CNC(CH2)NC adsorbed on Ru(0001) already carrying 7.9 CH adsorbates per square nanometre, slab cell with a surface area of 1.02 nm²
functional: r²SCAN+rVV10//rev-vdW-DF2
remark: the same calculation in rev-vdW-DF2 missed its lab check on clean surfaces; the layer rearranges into a lower form than its reference; the layer has a lower arrangement that the search missed
formation energy taking CH4(g), NH3(g) and H2(g) as reference states: 6.46 eV
change in adsorption energy relative to the clean surface (positive = weaker binding): 0.62 eV